DFT results

Formula & Space group & Theory & Plasma frequency ω$_{p}$ [eV] & RMS Fermi velocity [×10⁵ m/s] & Product of electrical resistivity ρ and carrier mean free path λ [×10⁻¹⁶ Ω m²] & Plasma frequency along the direction where it is lowest [eV] & Maximum plasma energy ħω_p [eV] & ρλ along the most favorable axis [×10⁻¹⁶ Ω m²] \\
\hline
La$_{2}$PdO$_{5}$ & #87 & r2SCAN meta-GGA & 1.26 & 1.49 & 63.2 & 0.64 & 1.98 & 33.1 \\
PuRu$_{3}$B$_{2}$ & #191 & r2SCAN meta-GGA & 4.05 & 3.11 & 11.3 & 3.31 & 5.23 & 6.97 \\